Calculated properties

Compound	System	Method	Bond length from Cu to F [Å]	Bond length from Cu to water [Å]
[CuF3(H2O)3] dissolved in water	triplet state, octahedral geometry	B3LYP-D4/C-PCM with no outer waters	1.879	2.061